First-principles data

Compound  Symmetry  System  Method  Remark  Result
Zr6CuTe2  P-62m  (10-10) slab, 19.7 Å film  r2SCAN+SOC  doubtful: it includes the strain energy of another functional's geometry  surface energy 1.37 J/m2
IrPd8  I4/mmm  -  SevenNet-0 (machine-learned potential)  -  shear modulus (Hill average) 47.21 GPa; Young's modulus (Hill average) 129.7 GPa; elastic constant C11 253.6 GPa; elastic constant C12 100.5 GPa; elastic constant C13 156.4 GPa; elastic constant C33 206.7 GPa